First-principles data

We ran SevenNet-l3i5 (machine-learned potential) on Mn6BGe2 (P-62m) (remark: doubtful: it relaxed to a cell whose proportions differ from the given one's by over 8%; without LO-TO splitting) and found that its highest optical phonon frequency at Γ is 514 cm^-1.

We ran r²SCAN+D3(BJ) on Al₄Te₂SeS (R3m, #160) and found that its calculated minimum direct energy gap is 1.898 eV.

When Pb₅Se₄Te (R3m, #160) is calculated with AM05 (remark: doubtful: it includes the strain energy of another functional's geometry), the formation energy is -0.4 eV per atom.

When CsNpCuS₃ (Cmcm, #63) (+3% uniaxial strain parallel to [010]) is calculated with DFT-HSE06, the magnetic moment is 0.5 μB per atom.